{"compound": "interstitial O atom close to the interface between SiO2 and 4H-SiC(1-100)", "system": "0.1 Å deep in a-SiO2 from interface 2, 1 C + 2 Si bonded in charge state +2, 2 Si bonded in charge state -2", "method": "HISS", "remark": "one site in one model; its rebonding leaves an atom further out short of a bond; its depth differs with its charge; the same calculation in HSE06 missed its lab check", "thermodynamic charge-state transition energy (0/-2) measured from the valence band top of 4H-SiC [eV]": 3.23}
{"compound": "interstitial H atom close to the interface between Al2O3 and 4H-SiC(0001)", "system": "0.4 Å from interface 2 on the amorphous Al2O3 side, C face (000-1) of 4H-SiC, q = +1: 1 C bonds, q = -1: 1 C bonds", "method": "HISS", "remark": "one site in one model; one charge is only metastable; includes a wider rearrangement of the stack; the H stays a proton, with its electrons on the stack's own atoms; the same calculation in HSE06 missed its lab check", "thermodynamic charge-state transition energy (0/-1) measured from the valence band top of 4H-SiC [eV]": -1.11}